Computed values

| Formula | Space group | lab value | Functional | Enthalpy of formation [eV atom⁻¹] |
|---|---|---|---|---|
| silicon(IV) oxide (SiO2) | P2/m | SiO2 (phase not stated): formation enthalpy -910 kJ/mol (298 K) | DFT (r2SCAN) | -2.79 |
| AgZrNSe | Pmn21 | - | DFT (r2SCAN) | -1.18 |
| aluminum orthoarsenate (AlAsO4) | C2221 | AlAsO4 (P3121): formation enthalpy -1431.1 kJ/mol, or -2.4721 eV/atom (298.15 K) | hybrid DFT (HSE06) | -2.09 |
| ZnAlN | Cmc21 | - | DFT (r2SCAN) | -1.04 |